Calculations on polar o-HfO2 with 6.25% of the cations replaced by Er and 1.56% of the O sites left vacant as compensation (Hf30Er2O63 SQS (one configuration), (111) film strained biaxially by +2%, collective polarization reversal with role reversal of polar and spacer layers) with HSE06 on r2SCAN+rVV10 geometries (remark: another path to the same state is lower; 4f levels left out) yield a calculated band gap (at the transition state) of 5.14 eV.